Simulation summary

Within r2SCAN+rVV10, a neutral vacancy on the Hg sublattice in Hg₉Cd₉Zn₂Te₄S₁₆ in No. 81 (Hg-rich regime) is found to have a ΔE_f of 1.0 eV.
Within DFT-HSE06, Ba₂Si₃O₈ in No. 14 is found to have a magnetic moment of 0.0 μ_B/atom.
Within r2SCAN+U, La2GaAlO6 in C2/m is found to have a volume of 11 Å³/atom.
Ni₅Pd₇ in No. 12 was studied in DFT-r2SCAN, where its ρ equals 10.72 g/cc, its decomposition energy (negative if stable) equals 32 meV atom⁻¹, its crystal binding energy relative to isolated atoms equals 4.32 eV per atom and its electronic density of states at the Fermi level N(E_F) equals 0.79 per eV per atom.
Within DFT-r2SCAN, NaLa₂Th₂Pa in No. 164 is found to have a volume of 33 Å³/atom.
Pt₃GaGe₅ in No. 44 was studied in DFT-r2SCAN, where its magnetic moment equals 0.0 μ_B/atom.
GeOF₂ in No. 62 was studied in DFT-r2SCAN, where its r2SCAN electronic dielectric constant equals 2.60.
Within DFT-r2SCAN, HfPt6Ag in P4/mmm is found to have an adsorption energy E_ads of H at the r2SCAN level of -0.58 eV.